r²SCAN gives a stack of HfO2 on Si(001) (interface 1, the upper (001) face of Si against HfO2) (remark: one small model of the interface; the same calculation in HSE06 missed its lab check) a valence band offset, E_VBM(Si) − E_VBM(a-HfO2) of 1.66 eV and a conduction band offset, EC(a-HfO2) − EC(Si) of 2.02 eV.
rev-vdW-DF2 predicts that a heterobilayer with MoS2 on top of polar CuBiP2S6 (2×2 on 1×1 supercell, polar layer strained to match, polarization pointing away from MoS2, which sits on the Cu-free side) (remark: not checked against measurements) has a valence band offset (MoS2 VBM minus polar-layer VBM) of 0.380 eV, an Ev of MoS2 (vacuum level below the polar layer set to zero) of -5.754 eV, a conduction band offset of MoS2 relative to the polar layer of 0.098 eV and a vacuum-aligned CBM of MoS2 (vacuum reference below the polar layer) of -4.060 eV.
r²SCAN gives a stack of SiO2 on the polar faces of 4H-SiC (model 2) (interface 1, the Si face, (0001), of 4H-SiC against SiO2) (remark: one small model of the interface; the same calculation in HSE06 missed its lab check) a valence band offset (VBM of 4H-SiC less that of amorphous SiO2) of 1.83 eV and a conduction band offset (CBM of amorphous SiO2 less that of 4H-SiC) of 1.93 eV.
optB86b-vdW gives the ZrSe2 monolayer supported on a polar α-In2Se3-like Ga2Se3 monolayer (1×1 on 1×1, polar layer lattice-matched by strain and polarized toward ZrSe2, contact on its tetrahedral side) (remark: not checked against measurements; rough, as the gap is nearly or fully closed) a valence band offset (ZrSe2 VBM minus polar-layer VBM) of -0.396 eV, an Ev of ZrSe2 (vacuum level below the polar layer set to zero) of -6.458 eV and a vacuum-aligned CBM of ZrSe2 (vacuum reference below the polar layer) of -6.064 eV.
r²SCAN+rVV10 predicts that a stack of amorphous Al2O3 on monolayer WSe2 (the stack's interface 1) (remark: one small model of the interface; the same calculation in HSE06 missed its lab check) has a valence band offset (VBM of monolayer WSe2 less that of amorphous Al2O3) of 1.76 eV and a conduction band offset (CBM of amorphous Al2O3 less that of monolayer WSe2) of 1.12 eV.
r²SCAN predicts that a stack of amorphous SiO2 on β-Ga2O3(010) (the stack's interface 1) (remark: one small model of the interface; the same calculation in HSE06 missed its lab check) has a valence band offset (VBM of β-Ga2O3 less that of amorphous SiO2) of 0.54 eV and a conduction band offset (CBM of amorphous SiO2 less that of β-Ga2O3) of 2.80 eV.
r²SCAN predicts that a stack of nitrided SiO2 on Si0.75Ge0.25(110) strained to Si (interface 1) (remark: one small model of the interface; the same calculation in HSE06 missed its lab check) has a ΔEV = EV(Si0.75Ge0.25) − EV(a-SiO2) of 3.18 eV and a conduction band edge offset between Si0.75Ge0.25 and amorphous SiO2 (positive when the Si0.75Ge0.25 edge is lower) of 2.64 eV.
TASK gives a stack of SiO2 on Si0.5Ge0.5(001) strained to Si (the stack's interface 2) (remark: one small model of the interface; the alloy is an ordered stand-in; the same calculation in HSE06 missed its lab check) a ΔEV = EV(Si0.5Ge0.5) − EV(a-SiO2) of 4.43 eV and a conduction band edge offset between Si0.5Ge0.5 and amorphous SiO2 (positive when the Si0.5Ge0.5 edge is lower) of 3.35 eV.
optB86b-vdW predicts that the ZrS2 monolayer supported on a polar α-In2Se3-like Ga2Se3 monolayer (1×1 on 1×1, polar layer lattice-matched by strain and polarized toward ZrS2, contact on its tetrahedral side) (remark: not checked against measurements; rough, as the gap is nearly or fully closed) has a valence band offset (ZrS2 VBM minus polar-layer VBM) of -1.140 eV, an Ev of ZrS2 (vacuum level below the polar layer set to zero) of -6.928 eV, a conduction band offset of ZrS2 relative to the polar layer of -0.987 eV and a vacuum-aligned CBM of ZrS2 (vacuum reference below the polar layer) of -5.846 eV.
HSE06 gives a layer stack of Si2N2O on the (001) surface of silicon (the stack's interface 1) (remark: one small model of the interface; this method missed its lab check) a valence band offset, E_VBM(Si) − E_VBM(a-Si2N2O) of 1.50 eV and a conduction band offset, EC(a-Si2N2O) − EC(Si) of 2.38 eV.
HSE06 predicts that a stack of ZrO2/SiO2 on Si(001) (interface 4, the lower (001) face of Si against SiO2) (remark: one small model of the interface; this method missed its lab check) has a valence band offset, E_VBM(Si) − E_VBM(a-SiO2) of 3.77 eV and a conduction band offset, EC(a-SiO2) − EC(Si) of 2.58 eV.
r²SCAN gives a stack of amorphous La2O3 on amorphous SiO2 (interface 1) (remark: one small model of the interface; the same calculation in HSE06 missed its lab check) a ΔEV, EV(a-La2O3) − EV(a-SiO2) of 1.84 eV and a ΔEC = EC(a-SiO2) − EC(a-La2O3) of 0.79 eV.
r²SCAN predicts that a stack of pseudomorphic Ge on Si(001) (the stack's interface 2) (remark: the same calculation in HSE06 missed its lab check) has a valence band offset (VBM of Ge less that of Si) of 0.90 eV.
HISS predicts that a stack of amorphous Al2O3 on amorphous Si3N4 (interface 2) (remark: one small model of the interface; the same calculation in HSE06 missed its lab check) has a ΔEV, EV(a-Si3N4) − EV(a-Al2O3) of 2.35 eV and a ΔEC = EC(a-Al2O3) − EC(a-Si3N4) of -1.12 eV.
HISS gives a HfO2/SiO2 bilayer on Si(001) (interface 4, the lower (001) face of Si against SiO2) (remark: one small model of the interface; the same calculation in HSE06 missed its lab check) a valence band offset, E_VBM(Si) − E_VBM(a-SiO2) of 4.29 eV and a conduction band offset, EC(a-SiO2) − EC(Si) of 2.84 eV.
r²SCAN predicts that a Hf0.5Zr0.5O2/SiO2 bilayer on Si(001) (interface 3, the second interface of SiO2 with Hf0.5Zr0.5O2) (remark: one small model of the interface; the same calculation in HSE06 missed its lab check) has a ΔEV, EV(a-SiO2) − EV(a-Hf0.5Zr0.5O2) of -0.47 eV and a ΔEC = EC(a-Hf0.5Zr0.5O2) − EC(a-SiO2) of -1.67 eV.
r²SCAN predicts that a stack of Al2O3 on 4H-SiC(0001) (interface 2, the C face, (000-1), of 4H-SiC against Al2O3) (remark: one small model of the interface; the same calculation in HSE06 missed its lab check) has a valence band offset (VBM of 4H-SiC less that of amorphous Al2O3) of 2.01 eV and a conduction band offset (CBM of amorphous Al2O3 less that of 4H-SiC) of -0.24 eV.
HSE06 on r²SCAN+rVV10 geometries predicts that a heterobilayer with BN on top of polar CuBiP2Se6 (√7×√7 supercell stacked on 1×1 with a 19° rotation, lattice mismatch taken up by the polar layer, whose dipole points away from the BN on its side without Cu) (remark: not checked against measurements) has a valence band offset (BN VBM minus polar-layer VBM) of -0.397 eV, an Ev of BN (vacuum level below the polar layer set to zero) of -6.469 eV, a conduction band offset of BN relative to the polar layer of 3.522 eV and a vacuum-aligned CBM of BN (vacuum reference below the polar layer) of -0.358 eV.
HSE06 predicts that a layer stack of SiO2 on the (001) surface of germanium (the stack's interface 2) (remark: one small model of the interface; this method missed its lab check) has a valence band offset, E_VBM(Ge) − E_VBM(a-SiO2) of 3.76 eV and a conduction band offset, EC(a-SiO2) − EC(Ge) of 3.04 eV.
r²SCAN gives an Al2O3/SiO2 bilayer on Si(001) (interface 3, the second interface of SiO2 with Al2O3) (remark: one small model of the interface; the same calculation in HSE06 missed its lab check) a ΔEV, EV(a-SiO2) − EV(a-Al2O3) of -0.47 eV and a ΔEC = EC(a-Al2O3) − EC(a-SiO2) of -1.52 eV.
TASK gives a stack of amorphous HfO2 on monolayer WSe2 (the stack's interface 1) (remark: one small model of the interface; the same calculation in HSE06 missed its lab check) a valence band offset (VBM of monolayer WSe2 less that of amorphous HfO2) of 1.87 eV and a conduction band offset (CBM of amorphous HfO2 less that of monolayer WSe2) of 1.96 eV.
HISS predicts that a stack of monoclinic HfO2(001) on amorphous SiO2 (the stack's interface 2) (remark: one small model of the interface; the same calculation in HSE06 missed its lab check) has a valence band offset (VBM of monoclinic HfO2 less that of amorphous SiO2) of 0.67 eV and a conduction band offset (CBM of amorphous SiO2 less that of monoclinic HfO2) of 1.36 eV.
TASK predicts that a stack of amorphous Al2O3 on β-Ga2O3(-201) (the stack's interface 1) (remark: one small model of the interface; the same calculation in HSE06 missed its lab check) has a valence band offset (VBM of β-Ga2O3 less that of amorphous Al2O3) of -0.73 eV and a conduction band offset (CBM of amorphous Al2O3 less that of β-Ga2O3) of 2.63 eV.
HISS gives a stack of amorphous Al2O3 on amorphous InGaZnO4 (interface 2) (remark: one small model of the interface; the same calculation in HSE06 missed its lab check) a ΔEV, EV(a-InGaZnO4) − EV(a-Al2O3) of -0.06 eV and a ΔEC = EC(a-Al2O3) − EC(a-InGaZnO4) of 3.02 eV.